Simulation summary

Q: What does PBEsol give for a hafnium-for-zirconium substitution (site 1 of 3) in Zr₁₀Si₇ (P3̄1m) (1 in 30)?
A: The near-Fermi-level density of states (DOS, window half-width ≈ 0.4 eV) is 0.612 states/eV per atom.

Task: estimate the r2SCAN+SOC result for TaMo₇ (R3̄m).
Answer: near-Fermi-level density of states (DOS, window half-width ≈ 0.4 eV) 0.488 states/eV per atom

Q: What does r²SCAN give for an aluminum-for-germanium substitution in Mg₂Cu₃Ge (R3̄m) (1 in 4)?
A: The near-Fermi-level density of states (DOS, window half-width ≈ 0.4 eV) is 0.242 states/eV per atom.

Q: What does PBEsol give for a neutral gallium vacancy defect in Fe₃Ni₄Ga (I4/mmm) (32-atom cell)?
A: The near-Fermi-level density of states (DOS, window half-width ≈ 0.4 eV) is 0.824 states/eV per atom, the spin polarization near the Fermi level is -44.69 %, the net spin magnetic moment per cell is 38.77 Bohr magnetons and the largest local spin magnetic moment μ_spin is 2.679 Bohr magnetons.

Q: What does HSE06 give for P substituting for Ru in RuO2 (Pa-3) (1 in 8)?
A: The near-Fermi-level density of states (DOS, window half-width ≈ 0.4 eV) is 0.351 states/eV per atom.

Q: What does r2SCAN+SOC give for an aluminum-for-gallium substitution in NbZn₂Ga (P4/mmm) (1 in 8)?
A: The near-Fermi-level density of states (DOS, window half-width ≈ 0.4 eV) is 0.213 states/eV per atom.

Task: estimate the r²SCAN result for a scandium-for-titanium substitution in L12 TiIr₃ (1 in 8).
Answer: near-Fermi-level density of states (DOS, window half-width ≈ 0.4 eV) 0.739 states/eV per atom

Q: What does PBEsol give for a neutral oxygen vacancy defect in YCu₃O₄ (Pm3̄n) (32-atom cell) (remark: doubtful: the average over energy may be far from the value at the Fermi level itself, and can even change the other way)?
A: The near-Fermi-level density of states (DOS, window half-width ≈ 0.4 eV) is 0.374 states/eV per atom.

Task: estimate the r2SCAN+SOC result for a neutral titanium vacancy defect in Ti₂Te (I4/mmm) (27-atom cell).
Answer: near-Fermi-level density of states (DOS, window half-width ≈ 0.4 eV) 0.811 states/eV per atom

Task: estimate the N12 result for a neutral S vacancy in HfGaS (P4/nmm) (48-atom cell).
Answer: near-Fermi-level density of states (DOS, window half-width ≈ 0.4 eV) 0.383 states/eV per atom

Q: What does PBEsol give for Ba2AuSb (P4/mmm)?
A: The near-Fermi-level density of states (DOS, window half-width ≈ 0.4 eV) is 0.394 states/eV per atom.

Q: What does PBEsol give for a tantalum-for-hafnium substitution in Hf₂ZrIr₉ (P4/mmm) (1 in 4)?
A: The near-Fermi-level density of states (DOS, window half-width ≈ 0.4 eV) is 0.668 states/eV per atom.

Q: What does BEEF-vdW give for LaIrPd (Imma)?
A: The near-Fermi-level density of states (DOS, window half-width ≈ 0.4 eV) is 0.710 states/eV per atom.

Q: What does r²SCAN give for Hf₃Ta₃NbC₇ (P1)?
A: The near-Fermi-level density of states (DOS, window half-width ≈ 0.4 eV) is 0.259 states/eV per atom.

Task: estimate the r2SCAN+rVV10 result for a neutral silver vacancy defect in Ru₆IrAg (P4/mmm) (32-atom cell).
Answer: near-Fermi-level density of states (DOS, window half-width ≈ 0.4 eV) 1.198 states/eV per atom

Q: What does PBEsol give for a titanium-for-scandium substitution (site 2 of 3) in Sc₅PtAu₄ (P4/mmm) (1 in 20)?
A: The near-Fermi-level density of states (DOS, window half-width ≈ 0.4 eV) is 0.847 states/eV per atom.

Q: What does LDA give for a neutral phosphorus-on-selenium antisite defect (site 2 of 2) in Y₆GeP₂Se₃ (P1̄) (36-atom cell)?
A: The near-Fermi-level density of states (DOS, window half-width ≈ 0.4 eV) is 0.267 states/eV per atom.

Task: estimate the HSE06 result for a manganese-for-copper substitution in Sr₂Cu (I4/mcm) (1 in 8).
Answer: near-Fermi-level density of states (DOS, window half-width ≈ 0.4 eV) 0.711 states/eV per atom, spin polarization near the Fermi level -2.03 %, net spin magnetic moment per cell 5.717 Bohr magnetons and largest local spin magnetic moment μ_spin 4.780 Bohr magnetons

Q: What does HSE06 give for a germanium-for-gallium substitution (4-fold site) in SrFeGa₄ (Pmma) (1 in 16)?
A: The near-Fermi-level density of states (DOS, window half-width ≈ 0.4 eV) is 0.297 states/eV per atom, the spin polarization near the Fermi level is -13.36 % and the largest local spin magnetic moment μ_spin is 2.582 Bohr magnetons.

Q: What does HSE06 give for awaruite (Ni₃Fe)?
A: The near-Fermi-level density of states (DOS, window half-width ≈ 0.4 eV) is 0.211 states/eV per atom, the spin polarization near the Fermi level is 3.69 % and the largest local spin magnetic moment μ_spin is 3.569 Bohr magnetons.
In experiments on Ni3Fe (Pm-3m), the ordered moment is 2.99 μB (Cu3Au type, for Fe, ordered state).

Task: estimate the HSEsol result for a neutral aluminum vacancy defect (site 2 of 6) in Ti₄NiAgAl₆ (Imm2) (24-atom cell).
Answer: near-Fermi-level density of states (DOS, window half-width ≈ 0.4 eV) 0.408 states/eV per atom, spin polarization near the Fermi level -4.08 %, net spin magnetic moment per cell 4.776 Bohr magnetons and largest local spin magnetic moment μ_spin 0.895 Bohr magnetons

Q: What does HSE06 give for a gallium-for-boron substitution (site 3 of 3) in GdB₄ (P4/mbm) (1 in 32)?
A: The near-Fermi-level density of states (DOS, window half-width ≈ 0.4 eV) is 0.103 states/eV per atom, the spin polarization near the Fermi level is -7.26 %, the net spin magnetic moment per cell is 56.18 Bohr magnetons and the largest local spin magnetic moment μ_spin is 7.024 Bohr magnetons.

Q: What does rMS-RPBEl give for Mg₆Ga₅Al (Immm)?
A: The near-Fermi-level density of states (DOS, window half-width ≈ 0.4 eV) is 0.344 states/eV per atom.

Task: estimate the PBEsol result for a neutral lanthanum vacancy defect (3-fold site) in La₈Ge₅Sb (I4̄) (28-atom cell) (remark: doubtful).
Answer: near-Fermi-level density of states (DOS, window half-width ≈ 0.4 eV) 0.637 states/eV per atom

Q: What does vdW-DF-cx give for a mercury-for-zinc substitution in Sc₃Cu₂Zn (P4/mmm) (1 in 4)?
A: The near-Fermi-level density of states (DOS, window half-width ≈ 0.4 eV) is 0.828 states/eV per atom.

Task: estimate the r2SCAN+SOC result for a neutral tantalum-on-tungsten antisite defect (8-fold site) in TaW₂Mo₄ (I4mm) (35-atom cell).
Answer: near-Fermi-level density of states (DOS, window half-width ≈ 0.4 eV) 0.421 states/eV per atom

Q: What does HISS give for Ru5Rh2Al7 (P2/m)?
A: The near-Fermi-level density of states (DOS, window half-width ≈ 0.4 eV) is 0.293 states/eV per atom.

Task: estimate the PBEsol result for a bismuth-for-cobalt substitution in D019 MoCo₃ (P6₃/mmc) (1 in 18).
Answer: near-Fermi-level density of states (DOS, window half-width ≈ 0.4 eV) 1.062 states/eV per atom, net spin magnetic moment per cell 0.000 Bohr magnetons and largest local spin magnetic moment μ_spin 0.000 Bohr magnetons

Task: estimate the r2SCAN+SOC result for W2Ru5Cu (Amm2).
Answer: near-Fermi-level density of states (DOS, window half-width ≈ 0.4 eV) 0.727 states/eV per atom

Q: What does r2SCAN+rVV10 give for ZrRuCoAl (Imm2)?
A: The near-Fermi-level density of states (DOS, window half-width ≈ 0.4 eV) is 0.188 states/eV per atom.

Q: What does r²SCAN give for a sodium-for-silicon substitution in Zr₂Si (I4/mcm) (6.25% Na)?
A: The near-Fermi-level density of states (DOS, window half-width ≈ 0.4 eV) is 0.555 states/eV per atom.

Q: What does r2SCAN-L give for Zr₂Cu₂Si₂AsP (P4mm)?
A: The near-Fermi-level density of states (DOS, window half-width ≈ 0.4 eV) is 0.194 states/eV per atom.